Simulation summary

At the r²SCAN, harmonic level, layered LiTiO2 in R-3m shows a r2SCAN most negative phonon frequency (0 if no imaginary modes) of -327 1/cm.